Simulation summary

formula; system; functional; remark; E_vac at the face with positive polarisation charge referenced to E_vac at the face with negative polarisation charge [eV]
isolated slab with 6 metal-atom layers built from bulk ferroelectric Pca21 Hf0.5Zr0.5O2 in the (001) orientation; polar axis c, Hf and Zr in alternate planes, in-plane lattice relaxed, with areas as cut, with 1 × (OH⁻ added on the positive face and H⁺ added on the negative face) per 26 Å² cell; LDA on r2SCAN+rVV10 geometries; "not checked against measurements; sensitive to the arrangement of H"; 0.21
isolated slab with 6 metal-atom layers built from bulk ferroelectric Pca21 ZrO2 in the (001) orientation; polar axis c, 1×2 cell, with 3 × (OH⁻ added on the positive face and H⁺ added on the negative face) per 53 Å² cell; LDA on r2SCAN+rVV10 geometries; "not checked against measurements; sensitive to the arrangement of H"; 0.50
free-standing (101)-oriented film of polar orthorhombic HfO2 (Pmn21, 6 cation layers thick); indexed on a 3.4 × 5.1 × 3.8 Å cell, with 1 × (OH⁻ added on the positive face and H⁺ added on the negative face) per 26 Å² cell, faces named by its polarization as cut; r2SCAN on r2SCAN+rVV10 geometries; "not checked against measurements; the film left that phase as it relaxed, and what it became depends on the search; sensitive to the arrangement of H"; 0.42